Au3In4Sn2 in P-3m1, neutral Au-on-Sn antisite, 36-atom cell, from the pure elements / PET-OMat-S (machine-learned potential) / defect formation enthalpy ΔH_f 0.0 eV
tetragonal La₂Ni₄AgSb₃ in P-4m2 / MACE-MPA-0 (machine-learned potential) / volume per atom 20 Å^3/atom
Na2LiScCl6 in R3, neutral Li-on-Sc antisite, 40-atom cell / r2SCAN / mean outward NN displacement Δr around the defect -0.008 Å / max. displacement of host atoms 1.760 Å
tetragonal FeRh₃Al₂ in P4/mmm / N12 (remark: doubtful: it includes the strain energy of another functional's geometry) / E_f -0.7 eV atom⁻¹
BaIr8P4 in I4/m, (110) surface, 7.3 Å film / PBEsol / specific surface energy 2.1 J/m2
cubic TaNbWRu in F-43m / r2SCAN (remark: doubtful) / electronic density of states near the Fermi level (within about 0.2 eV) 0.397 states/eV per atom
hexagonal Au₂Zn₃Sn₂ in P6₃/mmc / MS0 / electronic density of states near the Fermi level (within about 0.4 eV) 0.312 states/eV per atom
monoclinic Sb₆S₄Te₅ in Cm, nanosheet, number of layers: 1 / r2SCAN+D3(BJ) / E_f -0.1 eV atom⁻¹
monoclinic Y₅Rh₂O₁₂ in C2/m / SevenNet-0 (machine-learned potential) / bulk modulus B 147 GPa
orthorhombic Ga₃Al₂P₄Sb in Imm2 / PBEsol (remark: without LO-TO splitting) / highest phonon wavenumber at q = 0 (without LO–TO splitting) 437 cm⁻¹
tetragonal Hf₄AlP in I422, (1 0 0) face, slab thickness = 13.1 Å / r2SCAN / specific surface energy 2.5 J/m2
monoclinic La₄Ir₂Rh in C2/m, (0 0 1) face, slab thickness = 12.6 Å / r2SCAN+D3(BJ) / specific surface energy 0.9 J/m2
monoclinic CsAgS₃ in C2/c, Sb at the S position (Sb_S) (6-fold site), 1 of 24 replaced / PBEsol / net spin magnetic moment per cell 1 μ_B / maximum atom-resolved spin moment 0.213 μ_B
triclinic Sb₆S₂Se₂Te₅ in P-1 / r2SCAN+D3(BJ) (remark: doubtful) / electronic density of states near the Fermi level (within about 0.4 eV) 0.069 states/eV per atom
Pt₃PdSe₈, neutral Pt antisite on the Pd site (Pt_Pd) in a sheet, calculated in a cell of 48 atoms / HSE06 / calculated largest spacing between adjacent energy levels near the Fermi level 1.433 eV / calculated energy gap between occupied and unoccupied states 1.433 eV
monoclinic AgAuTe in C2/m, (0 0 1) face, slab thickness = 22.2 Å / LDA / electronic density of states near the Fermi level (within about 0.2 eV) 0.172 states/eV per atom
trigonal TaNb₂SiC₄ in P3m1, neutral vacancy on the Ta sublattice (V_Ta), calculated in a cell of 32 atoms / PBEsol / electronic density of states near the Fermi level (within about 0.4 eV) 0.390 states/eV per atom
1T-TiS2 in P-3m1 / HSE06 / calculated largest spacing between adjacent energy levels near the Fermi level 0.610 eV / calculated energy gap between occupied and unoccupied states 0.610 eV; vs measured: optical gap 0.7 eV (C6, 298 K, Ti1+xS2, x near 0)
tetragonal Ti₈Co₇Ir in I4/mmm / PBEsol+DMFT / largest paramagnetic-state d-shell local moment at long times 0.706 μ_B / largest instantaneous d-shell magnetic moment 1.619 μ_B / m*/m_band 1.764
tetragonal TmMn₂Ge₂ in I4/mmm / HSE06 / calculated band gap 0.0 eV
cubic ZnInSn in F-43m, (1 1 0) face, slab thickness = 13.9 Å / HSE06 / workfunction 4.1 eV
Ti2CSb in P63/mmc, (10-10) surface, 13.9 Å film / LDA / calculated band gap 0.0 eV
K2ThF6 in P-62m, O substituting for F (10-fold site), 16.7% O / HSE06 / calculated largest spacing between adjacent energy levels near the Fermi level 3.726 eV / calculated energy gap between occupied and unoccupied states 3.673 eV / net spin magnetic moment per cell 1 μ_B / maximum atom-resolved spin moment 0.919 μ_B
3R delafossite YCuO₂, Rh at the Cu position (Rh_Cu), 25% Rh doping / vdW-DF-cx / net spin magnetic moment per cell 2 μ_B
orthorhombic BaIrIn₄ in Pmma, Ga at the In position (Ga_In) (next to 2 Ir), 1 of 16 replaced / r2SCAN+SOC / electronic density of states near the Fermi level (within about 0.4 eV) 0.344 states/eV per atom
rhombohedral Ge₆SnTe₈ in R-3, nanosheet, number of layers: 1 / HSEsol / calculated band gap 0.4 eV
Pt4SSe4Te3 in P1, Bi substituting for Se (site 4 of 4), 1 in 8 / rev-vdW-DF2 (remark: doubtful: it includes the strain energy of another functional's geometry) / substitution energy E_sub 0.4 eV
monoclinic ScAu₈Ag₂ in C2/m / HSE06 (remark: doubtful: it includes the strain energy of another functional's geometry) / E_f -0.3 eV atom⁻¹
monoclinic Pb₃Ti₂SnO₉ in Cm / MACE-MPA-0 (machine-learned potential) / E_f -2.1 eV atom⁻¹
tetragonal PtCo₂RuAl₄ in I4/mmm / r2SCAN (remark: doubtful: the cell and its end members may not have kept one structure) / energy relative to the composition-weighted average of PtCo₃Al₄ and PtRu₃Al₄ in their P4/mmm forms -20.79 meV/atom
SrCa2Zn3 in P4/mmm, (110) surface, 7.8 Å film / PBEsol / workfunction 3.0 eV
tetragonal Ni₅Cu₄ in I4/mmm, (0 0 1) face, slab thickness = 3.5 Å / PBEsol / specific surface energy 2.3 J/m2